Computed values

[r2SCAN+rVV10] polar orthorhombic (Pca2_1) ZrO₂, Si on 6.25% of cation sites, uncompensated O vacancies on 3.12% of O sites, stress-free, one Zr₃₀Si₂O₆₂ SQS, monodomain, 1 = long axis, 3 = polarization direction with fluorite as the nonpolar reference (remark: not checked against measurements): elastic constant C11 = 329 GPa, elastic constant C22 = 372 GPa, elastic constant C33 = 375 GPa, elastic constant C23 = 132 GPa, elastic constant C13 = 109 GPa, elastic constant C12 = 129 GPa